| compound | case | theory | remark | result |
|---|---|---|---|---|
| Ni at the Σ3 (112)[1-10] symmetric tilt grain boundary in fcc Rh | substituting for Rh 3.6 Å from the boundary plane, one solute atom per 0.71 nm² | r²SCAN | this method missed its lab check | segregation energy from a substitutional site in bulk Rh (negative if bound) -0.08 eV |
| Sn at the Rh(111)/3C-SiC(111) coincidence interface with Si-terminated SiC | solute coverage 1 atom per 0.75 nm², 4:3 coincidence cell, 30° rotation, SiC strained 0.7% and 0.7% | RPBE | not checked against measurements; an idealized interface, with no sites tried inside the SiC | segregation energy from a substitutional site in bulk Rh (negative if bound) (most stable site) -0.12 eV |